HSE06 ΔSCF on r2SCAN geometries run on monoclinic ZrO2 (P21/c), Cl on O's site next to F on O's site, charge 0, on the O site with 3 Zr at 2.05 to 2.16 Å, atom: Zr with 5 O at 2.11 to 2.26 Å, 1 F at 2.32 Å and 1 Cl at 2.46 Å, 2.3 Å from the defect (remark: such values missed their lab check, which had only other elements) finished: Zr 3d core-level shift relative to the perfect crystal = -2.68 eV